When an atomically thin sheet of NbS₂ (niobium disulfide) (using the NbSe₂ cell parameters) is calculated with GGA-PBE, the E_vac − E_F is 5.36 eV.